DFT results

compound & system & method & mean bond length from Ti to the ligand's phosphoryl O [Å] & mean bond length from Ti to water [Å] & number of hydrogen bonds donated to the outer waters & number of hydrogen bonds accepted from the outer waters \\
\hline
[Ti(H$_2$PO$_4$)(H$_2$O)$_5$]2+ (solvent: water) & octahedral, doublet, ligand bound by 1 phosphoryl O, protonated at phosphoryl O ×2; ligand, in any protonation state: phosphate & B3LYP-D4/C-PCM with 12 explicit outer waters & 1.941 & 2.097 & 10 & 1 \\